First-principles data

Crystal & Case & Method & Remark & Isotropic ¹³C hyperfine coupling constant [MHz] & ¹³C anisotropic hyperfine parameter b (A∥ = a + 2b) [MHz] \\
\hline
4H-SiC & H–C complex (H$_\text{i}$–C$_\text{i}$), 4H polytype, charge 0, spin 1/2, about Cs symmetry, nucleus: C with 4 Si at 1.88 to 1.91 Å, 3.01 Å from the atom with the most spin, mean of 2 alike & r2SCAN on HSE06 geometries & in a test radical the isotropic part was over 25% off the all-electron value & 19.5 & 1.86 \\